{"compound": "FeRh6Pt", "space_group": "P4/mmm", "system": "point defect Au_{Fe}, 1 in 4", "method": "PBEsol", "DOS within ~0.4 eV of EF [states/eV per atom]": 1.333, "spin polarisation near the Fermi level [%]": 3.04, "net magnetic moment of the simulation cell (spin only) [μ_B]": 2.903, "max. atomic spin moment ms [μ_B]": 2.864}
{"compound": "Rh3Cu2Ag2", "space_group": "Cmcm", "method": "r2SCAN", "magnetic moment per atom [μB/atom]": 0.07}
{"compound": "In4N3P", "space_group": "P3m1", "system": "point defect Ga_{In} (site 2 of 4), 1 in 16", "method": "r2SCAN", "substitution energy [eV]": -0.08}
{"compound": "NiPdAl2Pb2", "space_group": "P-4m2", "method": "EAM (force field)", "excess enthalpy over a mechanical mixture of F-43m NiAlPb and F-43m PdAlPb [meV/atom]": 2.207}